Task: estimate the r²SCAN result for tetragonal Ag3 Au4 Ba2 In1 (P-4m2).
Answer: interband ε2 (0.5 eV) 34, interband ε2 (0.75 eV) 28, interband ε2 (1 eV) 40, interband ε2 (1.25 eV) 28, interband ε2 (1.5 eV) 21 and interband ε2 (2 eV) 16

Task: estimate the r2SCAN+rVV10 result for tetragonal Ba4 Bi2 N1 (I4/mmm).
Answer: interband ε2 (0.5 eV) 9.6, interband ε2 (0.75 eV) 3.2, interband ε2 (1 eV) 1.0, interband ε2 (1.25 eV) 0.63, interband ε2 (1.5 eV) 0.50 and interband ε2 (2 eV) 3.6

Task: estimate the r²SCAN result for Zr4InC2P (P-6m2).
Answer: interband ε2 (3 eV) 12 and interband ε2 (5 eV) 10

Q: What does r²SCAN give for tetragonal B1 In1 Ti2 Zr1 (P4/mmm)?
A: The interband ε2 (0.5 eV) is 36, the interband ε2 (0.75 eV) is 19, the interband ε2 (1 eV) is 12, the interband ε2 (1.25 eV) is 12, the interband ε2 (1.5 eV) is 19 and the interband ε2 (2 eV) is 23.

Q: What does r²SCAN give for orthorhombic As2 Ni1 Pd2 (Ibam)?
A: The interband ε2 (0.5 eV) is 44, the interband ε2 (0.75 eV) is 42, the interband ε2 (1 eV) is 37, the interband ε2 (1.25 eV) is 35, the interband ε2 (1.5 eV) is 31 and the interband ε2 (2 eV) is 23.

Q: What does r²SCAN give for orthorhombic Ga5 Mg1 (Cmmm)?
A: The interband ε2 (0.5 eV) is 142, the interband ε2 (0.75 eV) is 144, the interband ε2 (1 eV) is 130, the interband ε2 (1.25 eV) is 83, the interband ε2 (1.5 eV) is 51 and the interband ε2 (2 eV) is 20.

Task: estimate the r²SCAN result for tetragonal Ag2 Cu1 Sc1 (I-4m2).
Answer: interband ε2 (3 eV) 12 and interband ε2 (5 eV) 5.5

Q: What does r²SCAN give for Cr2IrC (P63/mmc)?
A: The interband ε2 (3 eV) is 18 and the interband ε2 (5 eV) is 9.5.

Task: estimate the r²SCAN result for tetragonal Nb2 Pd9 Zr1 (I4/mmm).
Answer: interband ε2 (3 eV) 34 and interband ε2 (5 eV) 8.4

Q: What does r²SCAN give for tetragonal Al6 Hf1 V1 (P4/mmm)?
A: The interband ε2 (3 eV) is 24 and the interband ε2 (5 eV) is 14.

Task: estimate the r²SCAN result for CuGa5 (Cmmm).
Answer: interband ε2 (3 eV) 8.1 and interband ε2 (5 eV) 3.1

Q: What does r²SCAN give for cubic Au1 Ge1 La1 Sr1 (F-43m)?
A: The interband ε2 (0.5 eV) is 107, the interband ε2 (0.75 eV) is 52, the interband ε2 (1 eV) is 25, the interband ε2 (1.25 eV) is 35, the interband ε2 (1.5 eV) is 24 and the interband ε2 (2 eV) is 23.

Q: What does r²SCAN give for hexagonal Al4 La1 Mg1 (P6/mmm)?
A: The interband ε2 (0.5 eV) is 71, the interband ε2 (0.75 eV) is 66, the interband ε2 (1 eV) is 65, the interband ε2 (1.25 eV) is 41, the interband ε2 (1.5 eV) is 33 and the interband ε2 (2 eV) is 24.

Task: estimate the r²SCAN result for tetragonal In1 Y2 Zn7 (P-4m2).
Answer: interband ε2 (3 eV) 14 and interband ε2 (5 eV) 6.5

Task: estimate the r²SCAN result for orthorhombic Ca1 Pt1 Rh1 (Imma).
Answer: interband ε2 (3 eV) 9.1 and interband ε2 (5 eV) 5.3

Q: What does r²SCAN give for HfSe (P-6m2)?
A: The interband ε2 (3 eV) is 15 and the interband ε2 (5 eV) is 8.2.